First-principles data

Crystal & Symmetry & Case & Functional & Remark & Magnetic moment [Bohr magnetons per atom] \\
\hline
Ba$_2$CoO$_2$Cl$_2$ & I4/mmm & on the lattice of Sr2CoO2Cl2 & r2SCAN+rVV10 & - & 0.4 \\
Am$_2$O$_2$BrCl & P4mm & - & PBEsol & - & 2.0 \\
Nb$_2$CoAl$_4$ & Cm & spins ferromagnetic & MS1 & - & 0.2 \\
VCu$_8$ & I4/mmm & +4.5% uniaxial strain along [001], other dimensions held & HSE06 & not the ground state & 0.3 \\
Co$_3$RuAg$_6$Cu$_6$ & Pm & -0.5% uniaxial strain along [100] & HISS & - & 0.5 \\
Fe$_3$Co$_2$ & I4/mmm & - & r2SCAN+rVV10 & - & 2.4 \\
Co$_3$Sn$_2$AgIn$_2$ & R3m & on the lattice of Co3Ni2AgIn2 & HSE06 & - & 0.5 \\
Fe2Rh3Pt2Ni & Amm2 & - & PBEsol & - & 0.7 \\
CoCu$_3$In$_2$ & Cm & - & HSEsol & - & 0.3 \\
Ca4Mn3Zn & Pmm2 & at 4.5 GPa & PBEsol & - & 1.2 \\
Cu4Ni2SiGeO10 & Cm & +2.25% uniaxial strain along [001] & r2SCAN & doubtful: two programs disagree under PBEsol & 0.4 \\
Mn3Fe3Pt2Ni2 & P4mm & at 3 GPa & PBEsol & - & 1.8 \\